Compound; System; Method; Remark; Gibbs energy of the second transition state relative to the separated reactants (Si-Si breaks, 25 °C) [kJ/mol]
aqueous-phase reaction of OH⁻ with Si(SiH3)3-SiH3 (Si cluster model) that breaks the Si-Si bond; 3 added explicit waters, c(etchant) = 1 mol/L, along the associative path; ωB97M-V/SMD//B3LYP-D4; "this method missed its lab check; no saddle was found, so a constrained structure stands in for it; in ωB97M-V/SMD it lies below a neighboring minimum, so is no barrier from that side"; 40.7